Computed values

With HISS + transition-state theory with a kT/h prefactor, we obtain for a threefold-coordinated Ga atom with one dangling bond and three N neighbours, near the interface between SiO2 and the polar faces of Al0.25Ga0.75N (0.6 Å into the Al0.25Ga0.75N from interface 1, the metal face, (0001), of Al0.25Ga0.75N against SiO2, total charge 0, reaction: among the atoms of Ga-Cl + H2O, a step that breaks Al-Cl and forms Al-O) (remark: one path at one site in one model; a more direct path may be much lower; not checked against measurements) a lg kr at 125 °C, kr in s⁻¹ of -11.4 and a lg kr at 400 °C, kr in s⁻¹ of -1.2.